{"compound": "cesium manganese sulfide Cs4MnS5", "space_group": "P-1", "method": "r²SCAN", "calculated smallest direct gap [eV]": 1.47}
{"compound": "(H3O)Cs2(HSO4)(SO4)·H2O", "space_group": "P1", "method": "r²SCAN", "mean atomic volume [Å^3/atom]": 17}
{"compound": "copper nickel bromide CuNiBr4", "space_group": "Pmn21", "method": "r2SCAN+U+rVV10", "remark": "the magnetic order is undecided", "maximum atomic magnetic moment μ_max [μB]": 1.62, "μ_0M_s [T]": 0.00, "ferromagnetic stabilization energy relative to the lowest competing magnetic order [meV per magnetic atom]": -0.3}
{"compound": "Fr3AlCl6", "space_group": "R-3c", "method": "r2SCAN+rVV10", "calculated density [g/cm^3]": 4.11, "decomposition energy (negative if stable) [meV/atom]": 45}
{"compound": "CaCrO3", "space_group": "Pnma", "method": "r2SCAN+U", "calculated density [g/cm^3]": 4.44}
{"compound": "cesium copper chloride CsCuCl3", "space_group": "P6122", "method": "r2SCAN+rVV10", "remark": "the magnetic order is undecided", "maximum atomic magnetic moment μ_max [μB]": 0.58, "μ_0M_s [T]": 0.09, "expt.": "ordered moment 0.58 μB (hexagonal, for Cu, 4.2 K)"}
{"compound": "DySCl", "space_group": "R-3m", "method": "GGA-PBE", "calculated density [g/cm^3]": 4.39, "decomposition energy (negative if stable) [meV/atom]": 109}
{"compound": "Zr2SiB2", "space_group": "P-6m2", "method": "GGA-PBE", "formation energy per atom [eV per atom]": -0.8}
{"compound": "gamma-Na2BeF4", "method": "r2SCAN0", "calculated smallest direct gap [eV]": 10.46, "calculated density [g/cm^3]": 2.58, "decomposition energy (negative if stable) [meV/atom]": -32, "expt.": "density 2.47 g/cm³"}
{"compound": "Na2TiO3", "space_group": "C2/m", "method": "r²SCAN", "net magnetic moment μ [μ_B/atom]": 0.0}
{"compound": "CsCl-type NH4Cl", "space_group": "P-43m", "method": "r²SCAN", "net magnetic moment μ [μ_B/atom]": 0.0}
{"compound": "Mg3(BO3)F3", "space_group": "P63/m", "method": "r²SCAN", "calculated density [g/cm^3]": 3.02, "decomposition energy (negative if stable) [meV/atom]": -21, "cohesive energy per atom [eV per atom]": 5.59, "expt.": "density 2.96 g/cm³ (nocerine)"}